Simulation summary

free-standing (101) slab of tetragonal (P42/nmc) ZrO₂ with 6 cation layers, indexed on a 3.6 × 3.6 × 5.2 Å cell, with 2 H2O taken up on each face, doped with 2 Gd for Zr and 1 O vacancy per 45 Å² cell, dopants in the outermost cation layer by LDA on r²SCAN+rVV10 geometries (remark: the same calculation in r2SCAN+rVV10 missed its lab check) → segregation energy from the film's middle (negative if favorable) -0.578 eV per Gd